First-principles data

- decomposition of surface-bound SiC to surface-bound carbon and silicon atoms on aluminum/rhodium-terminated RhAl(110): optB88-vdW//rev-vdW-DF2 (remark: the same calculation in rev-vdW-DF2 missed its lab check; the saddle has no imaginary mode on a rigid slab) activation barrier from the adsorbed reactant 0.78 eV